Simulation summary

AlBAs2 (space group P3m1)
functional: PET-OMat-S+D3(BJ) (machine-learned potential)
V/N: 18.1 Å^3/atom

alpha-W
functional: MACE-MPA-0 (machine-learned potential)
G_Hill: 150.8 GPa
Hill Young's modulus E_H: 398.1 GPa
stiffness matrix element C11: 586.7 GPa
stiffness matrix element C12: 258.7 GPa
stiffness matrix element C44: 142.7 GPa
measured: shear modulus = 150 GPa, Young's modulus = 407 GPa (bcc, 298 K), C11 = 523 GPa (single crystal, 293 K), C12 = 203 GPa (bcc, single crystal), C44 = 151.4 GPa (cubic, single crystal, 293 K)

BaCaFeH6 (space group F-43m)
functional: HSE06
theoretical direct band gap: 3.265 eV

ordered CuScS1.5Se0.5 (space group C2), uniaxial strain ∥ [100]: -2%
functional: PBEsol
maximum first-shell Cu–neighbour separation r_max: 2.442 Å

HfSc3 (space group P-6m2)
functional: PET-OMAD-S (machine-learned potential)
G_Hill: 29.69 GPa
Hill Young's modulus E_H: 75.90 GPa
stiffness matrix element C11: 98.17 GPa
stiffness matrix element C12: 38.43 GPa
stiffness matrix element C13: 35.87 GPa
stiffness matrix element C33: 97.23 GPa

LiLaAg2 (space group P4/mmm), uniaxial strain ∥ [110]: +1.6%
functional: PET-OMAD-S (machine-learned potential)
total energy per atom referenced to zero strain: 0.308 meV/atom
uniaxial normal stress (compression negative): 0.274 GPa

Ga2AlP3 (space group I-4m2)
functional: PBE
V/N: 20.9 Å^3/atom

NiFe (space group Pm-3m), at 7.5 GPa
functional: PW91
theoretical electronic band gap: 0.00 eV

ordered Hg0.5Zn0.5S (space group R3m), biaxially strained by +3% in the (0001) plane, cell otherwise fixed
functional: Stillinger-Weber (force field)
remark: without LO-TO splitting
ω_max(Γ): 417 1/cm

Fe2InO4 (space group R-3m), NSP calculation
functional: rSCAN
DOS near E_F (about ±0.4 eV): 0.559 states/eV per atom
total energy with respect to the ferromagnetically initialised solution: 1478 meV per Fe atom

SnSi3CGe3 (space group Cm)
functional: r2SCAN
heat of formation: 0.17 eV per atom

NaBrF (space group I4/mmm), under 4.5 GPa
functional: LDA
lattice parameter a: 3.285 Å
lattice constant c: 17.94 Å
density ρ: 4.183 g cm⁻³
mean NN distance: 2.223 Å
minimum first-shell coordination distance d_min of Br: 2.324 Å
maximum first-shell Br–neighbour separation r_max: 2.361 Å